With r2SCAN, we obtain for YSc2Ag (space group P4mm, No. 99) an unscreened Drude plasma energy of 3.06 eV, a minimum Drude plasma frequency over polarization directions of 1.96 eV, an energy of the lowest plasmon mode of 11.90 eV, a localized surface plasmon resonance quality factor −ε1/ε2 at 633 nm of 0.24, a solar-weighted absorptance of an optically thick sample of 45 % and a daylight transmission at 10 nm thickness of 35 %.

Calculations on Ru2Ir3 (space group C2/c) with r2SCAN yield an unscreened Drude plasma energy of 7.62 eV, a minimum Drude plasma frequency over polarization directions of 7.52 eV, a solar-weighted absorptance of an optically thick sample of 28 %, a daylight transmission at 10 nm thickness of 8 %, a hyperbolic window width of 0.00 eV and an absorptive part ε2 of the interband dielectric function averaged from 800 to 2500 nm of 45.

Calculations on ZrNiRhGa (space group I-4m2, No. 119) with r2SCAN yield an unscreened Drude plasma energy of 2.00 eV, a minimum Drude plasma frequency over polarization directions of 1.66 eV, an energy of the lowest plasmon mode of 15.42 eV, a solar-weighted absorptance of an optically thick sample of 46 %, a daylight transmission at 10 nm thickness of 15 % and a hyperbolic window width of 0.00 eV.

Calculations on Y6Bi3As2Te (space group C2/m, No. 12) with r2SCAN+rVV10 yield an unscreened Drude plasma energy of 2.94 eV, a minimum Drude plasma frequency over polarization directions of 2.73 eV, an energy of the lowest plasmon mode of 0.75 eV, a transparency window width above the plasmon energy of 0.00 eV, a solar-weighted absorptance of an optically thick sample of 63 % and a daylight transmission at 10 nm thickness of 39 %.